Q: What does HSE06 on r2SCAN geometries give for an O atom (bonded to 2 In, 1 Ga and 1 Zn; 2.77 Å from the defect) at an O vacancy (charge 0; the missing O was bonded to 3 In and 1 Zn; nearest metals Zn at 1.6 Å, In at 1.6 Å, In at 2.3 Å, In at 2.5 Å and Ga at 3.6 Å) in a-InGaZnO4 (remark: such values missed their lab check; a learned potential made the glass)?
A: The C_Q(¹⁷O) is 2.95 MHz.